Calculated properties

[ωB97M-V//ωB97X-D3(BJ)] gaseous Co(C2Me2)(CO)(NO), name: (2-butyne)(carbonyl)(nitrosyl)cobalt (remark: spin-contaminated): weight of Co-centered 3d orbitals in the relaxed anion's excess-electron orbital = 47 %, weight of N-centered 2p orbitals in the relaxed anion's excess-electron orbital = 27 %, weight of O-centered 2p orbitals in the relaxed anion's excess-electron orbital = 13 %, weight of C-centered 2p orbitals in the relaxed anion's excess-electron orbital = 6 %, excess-electron orbital RMS radius (optimised anion) = 1.6 Å
[ωB97M-V//ωB97X-D3(BJ)] gaseous CoF2(OH), name: difluoro(hydroxo)cobalt: weight of Co-centered 3d orbitals in the relaxed anion's excess-electron orbital = 90 %, weight of F-centered 2p orbitals in the relaxed anion's excess-electron orbital = 9 %, excess-electron orbital RMS radius (optimised anion) = 0.9 Å
[ωB97M-V//ωB97X-D3(BJ)] gaseous CoCp(CO)2, name: dicarbonyl(cyclopentadienyl)cobalt (remark: spin-contaminated): weight of Co-centered 3d orbitals in the relaxed anion's excess-electron orbital = 62 %, weight of C-centered 2p orbitals in the relaxed anion's excess-electron orbital = 21 %, weight of C-centered 2s orbitals in the relaxed anion's excess-electron orbital = 12 %, portion of the geometry-optimised anion's extra-electron orbital falling outside the shells occupied in the free atoms = 4 %, excess-electron orbital RMS radius (optimised anion) = 1.6 Å
[ωB97M-V//ωB97X-D3(BJ)] gaseous Co(PF3)2, name: bis(trifluorophosphine)cobalt (remark: a ground state's spin is unsure; spin-contaminated): weight of Co-centered 3d orbitals in the relaxed anion's excess-electron orbital = 92 %, weight of Co-centered 4s orbitals in the relaxed anion's excess-electron orbital = 6 %, excess-electron orbital RMS radius (optimised anion) = 0.9 Å
[ωB97M-V//ωB97X-D3(BJ)] gaseous CoCl2(PMe3), name: dichloro(trimethylphosphine)cobalt: weight of Co-centered 3d orbitals in the relaxed anion's excess-electron orbital = 89 %, weight of Cl-centered 3p orbitals in the relaxed anion's excess-electron orbital = 4 %, excess-electron orbital RMS radius (optimised anion) = 1.1 Å
[ωB97M-V//ωB97X-D3(BJ)] gaseous CoH(CO), name: carbonylhydridocobalt (remark: spin-contaminated): weight of Co-centered 3d orbitals in the relaxed anion's excess-electron orbital = 64 %, weight of Co-centered 4s orbitals in the relaxed anion's excess-electron orbital = 33 %, excess-electron orbital RMS radius (optimised anion) = 1.4 Å
[ωB97M-V//ωB97X-D3(BJ)] gaseous CoCl(CO)3, name: tricarbonylchlorocobalt: weight of Co-centered 3d orbitals in the relaxed anion's excess-electron orbital = 67 %, weight of C-centered 2p orbitals in the relaxed anion's excess-electron orbital = 13 %, weight of O-centered 2p orbitals in the relaxed anion's excess-electron orbital = 6 %, weight of Cl-centered 3p orbitals in the relaxed anion's excess-electron orbital = 6 %, weight of C-centered 2s orbitals in the relaxed anion's excess-electron orbital = 4 %, excess-electron orbital RMS radius (optimised anion) = 1.5 Å
[ωB97M-V//ωB97X-D3(BJ)] gaseous CoCp(CNMe), name: (cyclopentadienyl)(methyl isocyanide)cobalt (remark: spin-contaminated): weight of Co-centered 3d orbitals in the relaxed anion's excess-electron orbital = 76 %, weight of Co-centered 4s orbitals in the relaxed anion's excess-electron orbital = 11 %, weight of C-centered 2p orbitals in the relaxed anion's excess-electron orbital = 7 %, excess-electron orbital RMS radius (optimised anion) = 1.3 Å